{"formula": "SnGe", "sg": "P-3m1", "xc": "HSE06", "density of states within about 0.2 eV of the Fermi level [states/eV per atom]": 0.127}
{"formula": "MoHfP", "sg": "P-62m", "xc": "HSE06", "density of states within about 0.2 eV of the Fermi level [states/eV per atom]": 0.273}
{"formula": "RuNb", "sg": "P4/nmm", "xc": "LDA", "density of states within about 0.2 eV of the Fermi level [states/eV per atom]": 1.020, "mean Fermi velocity [10⁵ m/s]": 2.953}
{"formula": "TbSH", "sg": "P4/nmm", "xc": "PBEsol+SOC", "density of states within about 0.2 eV of the Fermi level [states/eV per atom]": 2.440, "largest spin moment on one atom [μB]": 5.727, "largest orbital moment on one atom, in size [μB]": 1.719}
{"formula": "D022 VNi3", "sg": "I4/mmm", "case": "+0.8% uniaxial strain along [001]", "xc": "r²SCAN", "density of states within about 0.2 eV of the Fermi level [states/eV per atom]": 0.629, "mean Fermi velocity [10⁵ m/s]": 2.890, "energy relative to the unstrained cell [meV/atom]": 0.522, "uniaxial stress, positive in tension [GPa]": 1.729}
{"formula": "CuAu₃", "sg": "Pm-3m", "case": "-4.5% uniaxial strain along [111]", "xc": "PBEsol", "remark": "doubtful", "density of states within about 0.2 eV of the Fermi level [states/eV per atom]": 0.290, "mean Fermi velocity [10⁵ m/s]": 9.005, "energy relative to the unstrained cell [meV/atom]": 11.53}
{"formula": "CuCo₂Nb₃", "sg": "P-3m1", "case": "+1% uniaxial strain along [11-20]", "xc": "r2SCAN+rVV10", "density of states within about 0.2 eV of the Fermi level [states/eV per atom]": 0.814, "energy relative to the unstrained cell [meV/atom]": 0.906, "uniaxial stress, positive in tension [GPa]": 2.043}
{"formula": "SrMgZnSi2", "sg": "I-4m2", "xc": "HSE12s", "density of states within about 0.2 eV of the Fermi level [states/eV per atom]": 0.139, "shear modulus (Hill average) [GPa]": 46.23, "Young's modulus (Hill average) [GPa]": 110.6, "elastic constant C11 [GPa]": 123.2, "elastic constant C12 [GPa]": 25.48, "elastic constant C13 [GPa]": 31.01}
{"formula": "Ag₂AuPt", "sg": "P-6m2", "xc": "r²SCAN", "density of states within about 0.2 eV of the Fermi level [states/eV per atom]": 0.322, "mean Fermi velocity [10⁵ m/s]": 10.09, "Drude plasma energy (mean over directions) [eV]": 7.430, "Drude plasma energy (in the basal plane) [eV]": 7.963, "resistivity times mean free path, ρλ (mean over directions) [10⁻¹⁶ Ω m²]": 9.378, "resistivity times mean free path, ρλ (in the basal plane) [10⁻¹⁶ Ω m²]": 7.936}
{"formula": "Si₃C₂", "sg": "Cm", "case": "+1.6% biaxial strain in the (001) plane", "xc": "HSE06", "density of states within about 0.2 eV of the Fermi level [states/eV per atom]": 0.109, "energy relative to the unstrained cell [meV/atom]": 5.807, "mean in-plane stress, positive in tension [GPa]": 4.864}
{"formula": "Ga₅RuHf", "sg": "P4/mmm", "xc": "r2SCAN+rVV10", "density of states within about 0.2 eV of the Fermi level [states/eV per atom]": 0.331}
{"formula": "Al₃Ir₂Sc", "sg": "P6/mmm", "xc": "LDA (VWN)", "density of states within about 0.2 eV of the Fermi level [states/eV per atom]": 0.601}
{"formula": "AlGa₃N₃As", "sg": "Pm", "xc": "LAK", "density of states within about 0.2 eV of the Fermi level [states/eV per atom]": 0.027}
{"formula": "VHf₃P₄", "sg": "P3m1", "case": "on the lattice of Hf3TiP4", "xc": "PBEsol", "density of states within about 0.2 eV of the Fermi level [states/eV per atom]": 0.576, "spin polarisation near the Fermi level [%]": 21.49, "largest spin moment on one atom [μB]": 0.205}
{"formula": "CuLi₂", "sg": "P4/mmm", "xc": "PBEsol", "density of states within about 0.2 eV of the Fermi level [states/eV per atom]": 0.356, "Drude plasma energy (mean over directions) [eV]": 6.867, "Drude plasma energy (in the basal plane) [eV]": 7.496, "Drude plasma energy (along c) [eV]": 5.396, "resistivity times mean free path, ρλ (mean over directions) [10⁻¹⁶ Ω m²]": 9.094, "resistivity times mean free path, ρλ (in the basal plane) [10⁻¹⁶ Ω m²]": 7.871}
{"formula": "YAgIn5", "sg": "P4/mmm", "xc": "r²SCAN", "density of states within about 0.2 eV of the Fermi level [states/eV per atom]": 0.408}